Calculated properties

crystal, space group, case, method, E_vac − E_F [eV]
(110) intermetallic CaMgLa₂ surface, "P4/mmm, tetragonal", 5.7 Å thick film, GGA-PBEsol, 3.08
Sc3Pd2In3, P-62m, "(10-10) surface, 12.8 Å film", HSE, 3.63